Calculated properties

We ran HSE06 (partly with r2SCAN force constants) + T-matrix on a strontium-on-silicon substitution in 3C-SiC (F-43m) (charge +2, 2 unpaired electrons) (remark: not checked against measurements; the defect's scattering is probably a little low; a weak resonance can come from the cell's size; leaves out scattering by the defect's spin or reorientation; from a small supercell, whose images affect the defect strongly) and found that its phonon-scattering resonance frequency f_res is 2.9 THz.

We ran HSE06 (partly with r2SCAN force constants) + T-matrix on a mercury-on-gallium substitution in wurtzite GaN (charge -1) (remark: not checked against measurements; the defect's scattering is probably a little low; a weak resonance can come from the cell's size; from a small supercell, whose images affect the defect strongly) and found that its phonon-scattering resonance frequency f_res is 2.1 THz.

We ran PBEsol (partly with r2SCAN force constants) + T-matrix on Hf on Si's site in diamond cubic Si (Fd-3m) (neutral, Hf relaxed off the site) (remark: not checked against measurements; from a small supercell, whose images affect the defect strongly) and found that its phonon-scattering resonance frequency f_res is 1.7 THz.

We ran PBEsol (partly with r2SCAN force constants) + T-matrix on an arsenic-on-nitrogen substitution in beta-Si3N4 (6h N site, charge +2, As relaxed off the site, like an interstitial beside a vacancy) (remark: not checked against measurements; the defect's scattering is probably a little low; a weak resonance can come from the cell's size; this method makes the pure crystal's conductivity far too high) and found that its phonon-scattering resonance frequency f_res is 2.7 THz.

When a tungsten-on-boron substitution in BN (F-43m) (charge +1, 2 unpaired electrons) is calculated with PBEsol (partly with r2SCAN force constants) + T-matrix (remark: not checked against measurements; the defect's scattering is probably a little low; a weak resonance can come from the cell's size; leaves out scattering by the defect's spin or reorientation; from a small supercell, whose images affect the defect strongly), the phonon-scattering resonance frequency f_res is 3.2 THz.

We ran HSE06 (partly with r2SCAN force constants) + T-matrix on a bismuth-on-magnesium substitution in rock-salt MgO (charge +1) (remark: not checked against measurements; the defect's scattering is probably a little low; a weak resonance can come from the cell's size) and found that its phonon-scattering resonance frequency f_res is 3.2 THz.

We ran HSE06 (partly with r2SCAN force constants) + T-matrix on Au on In's site in zinc-blende InP (F-43m) (charge -2) (remark: not checked against measurements; the defect's scattering is probably a little low; a weak resonance can come from the cell's size) and found that its phonon-scattering resonance frequency f_res is 1.2 THz.

We ran PBEsol (partly with r2SCAN force constants) + T-matrix on hydrogen at an interstitial site in zinc-blende GaP (F-43m) (charge +1) (remark: not checked against measurements; the defect's scattering is probably a little low; a weak resonance can come from the cell's size; rough, as an atom is too loosely held to be harmonic) and found that its phonon-scattering resonance frequency f_res is 1.5 THz.